DFT results

With r2SCAN meta-GGA, we obtain for CdInGaGeN4 (Pc) an atomic volume of 13.2 Å³ per atom. Calculations on KLuMg6Se2S6 (R-3m) (temperature: 300) with Boltzmann equation in r2SCAN yield a mean κ_lat at T = 300 K obtained by solving the phonon Boltzmann equation with r2SCAN force constants of 8.61 W/(m·K), a minimum over directions of the r2SCAN lattice thermal conductivity (LTC) at 300 K of 2.23 W/(m·K), a r2SCAN anisotropy ratio (max/min) of the lattice thermal conductivity κL at 300 K of 5.3, a mean fractional phonon linewidth ⟨Γ/ω⟩ at T = 300 K from r²SCAN of 0.9 % and a r2SCAN BTE coherent share of κ_lat at 300 K of 2.42 %. With r2SCAN+U, we obtain for K3NiO4 (Fmm2) a magnetization M of 0.62 Bohr magnetons per atom. With r2SCAN meta-GGA, we obtain for tetragonal BeGaBO4 (I-4) a lattice thermal conductivity along the most conductive direction at 300 K (BTE, r2SCAN) of 47.42 W/(m·K) and a ratio of lattice thermal conductivity to coefficient of linear thermal expansion at 300 K (r2SCAN) of 14.13 MW/m. Calculations on wurtzite-derived ZnSiN2 (temperature: 300, grain: 20) with r2SCAN meta-GGA yield a c-axis κ_lat at 300 K from first-principles Boltzmann transport (r²SCAN) of 59.89 W/(m·K). Calculations on triclinic Sr2CoSbO6 (P-1) with r2SCAN+U yield an enthalpy of formation of -2.29 eV/atom. Calculations on monoclinic SiO2 (110) (Cc) with GGA-PBEsol (remark: may be polar) yield a surface energy γ of 1.90 J/m2. In the lab, SiO2 (amorphous) shows a mean surface energy of 0.26 J/m² (siloxane (Si-O-Si) surface). With r2SCAN meta-GGA, we obtain for orthorhombic Ti2Ge3Si (Pmma) a magnetization M of 0.00 Bohr magnetons per atom. Calculations on tetragonal LiBe2AlS4 (I-4) with r2SCAN meta-GGA yield a magnetization M of 0.00 Bohr magnetons per atom. With r2SCAN meta-GGA, we obtain for orthorhombic PtGe2 (011) (Pnnm) a work function of 4.71 eV. With r2SCAN meta-GGA, we obtain for orthorhombic KInSb3P (Pnma) (remark: without scattering by electrons) a κL along a at 300 K (BTE, r2SCAN) of 0.71 W/(m·K), a κ_lat,b (300 K, BTE, r2SCAN) of 2.91 W/(m·K), a c-axis κ_lat at 300 K from first-principles Boltzmann transport (r²SCAN) of 0.54 W/(m·K), an isotopically pure average lattice thermal conductivity at 300 K (r2SCAN, BTE) of 1.39 W/(m·K) and a lattice thermal conductivity along the most conductive direction at 300 K (BTE, r2SCAN) of 2.91 W/(m·K). Calculations on trigonal Sc6Sn2O (P-3m1) with r2SCAN meta-GGA yield an enthalpy of formation of -1.16 eV/atom.